Pd8InAl2 (C2/m, No. 12) / r²SCAN / elastic shear modulus 47 GPa / modulus of elasticity 129 GPa
Ni2GaGe3 (C2221, No. 20) / r²SCAN / elastic shear modulus 71 GPa / modulus of elasticity 180 GPa
Sr3In8Sn3 (Immm, No. 71) / r²SCAN+rVV10 / elastic shear modulus 15 GPa / modulus of elasticity 41 GPa
Ta2NbC3 (P-3m1, No. 164) / r²SCAN / elastic shear modulus 226 GPa / modulus of elasticity 552 GPa
Sc3SnO (Cmcm) / r²SCAN+rVV10 / elastic shear modulus 72 GPa / modulus of elasticity 175 GPa
LiCaZn2Ge2 (P-3m1, No. 164) / r²SCAN / elastic shear modulus 35 GPa / modulus of elasticity 88 GPa
Sb4Se3 (R-3m, No. 166) / r²SCAN+rVV10 / elastic shear modulus 21 GPa / modulus of elasticity 54 GPa
ordered Sn0.75Ge0.25Te (Pm-3m, No. 221) / r²SCAN+rVV10 / elastic shear modulus 34 GPa / modulus of elasticity 83 GPa
MoPd4 (R-3m, No. 166) / r²SCAN+rVV10 / elastic shear modulus 57 GPa / modulus of elasticity 158 GPa
Gd3ScO6 (Cmc21) / r²SCAN / elastic shear modulus 61 GPa / modulus of elasticity 160 GPa
ScIrAl5 (P4/mmm) / r²SCAN / elastic shear modulus 74 GPa / modulus of elasticity 183 GPa
potassium dinitramide (P21/c, No. 14) / r²SCAN / elastic shear modulus 9 GPa / modulus of elasticity 23 GPa